First-principles data

Crystal & Symmetry & Case & Method & Result \\
\hline
trigonal Mg2SSe & P3m1, trigonal & - & GGA-PBE & calculated band gap 2.7 eV \\
monoclinic Sn2HfGeO8 & P2/m, monoclinic & cell parameters taken from HfTi2GeO8 & GGA-PBE & mean distance to the nearest neighbour 1.963 Å; mean distance from the Sn site to its 6 nearest neighbours 2.027 Å \\
SnSi4C5 & R3m & - & GGA-PBE & volume 12 Å³/atom \\
monoclinic Pd4Co2Ge2Si & Pm, monoclinic & - & PET-OMat-S (machine-learned potential) & shear modulus (Hill average) 42.73 GPa; Young's modulus (Hill average) 117.1 GPa \\
SnSb2Te4 & - & isolated sheet, ε_biax = +1.6% in plane & GGA-PBE & lowest optical phonon at the zone centre (negative if imaginary) 29.56 cm⁻¹ \\
orthorhombic Ga4As3Bi & Pmm2, orthorhombic & -0.75% (001) biaxial strain & GGA-PBEsol & volume 24 Å³/atom \\
orthorhombic Zn7SSe6 & Imm2, orthorhombic & - & GGA-PBEsol & hole mass (harmonic mean over directions) 0.243 m_e \\
monoclinic CrPdO2 & C2/m, monoclinic & - & LDA & volume 10 Å³/atom \\
tetragonal GaSc3YN5 & I4mm, tetragonal & cell parameters taken from YSc3InN5 & GGA-PBEsol & calculated smallest direct gap 0.234 eV \\
cubic Ni7Hf4Ge6 & Im-3m, cubic & +4.5% (001) biaxial strain & r²SCAN & volume 15 Å³/atom \\
orthorhombic PtPd5Ge3 & Amm2, orthorhombic & +3% (001) biaxial strain & PET-OMAD-S (machine-learned potential) & volume 15 Å³/atom \\
orthorhombic Sn3HfO8 & Pmmm, orthorhombic & +2.25% shear deformation between [100] and [001] & GLLB-SC & calculated smallest direct gap 3.460 eV \\
monoclinic GaIn5P2Sb4 & Cm, monoclinic & -2% (001) biaxial strain & GGA-PBE & lattice constant a 22.85 Å; lattice constant b 4.394 Å; lattice constant c 7.836 Å; density 5.320 g/cm³; mean distance to the nearest neighbour 2.638 Å; shortest distance from In to its first shell of neighbours 2.550 Å \\
α-cesium fluorosulfite & - & (001) biaxial strain, ε∥ = -3%, ε⊥ = 0 & PET-OMat-S (machine-learned potential) & energy relative to the unstrained cell 3.995 meV/atom; mean in-plane stress, positive in tension -0.938 GPa \\
cubic CdAgMg2 & Fm-3m, cubic & +2% [111] uniaxial strain & GGA-PBEsol & volume 19 Å³/atom \\
monoclinic Ni6Pd2GeSi7 & Pm, monoclinic & -0.75% [010] uniaxial strain & MACE-MPA-0 (machine-learned potential) & energy relative to the unstrained cell 0.142 meV/atom; uniaxial stress, positive in tension -0.460 GPa \\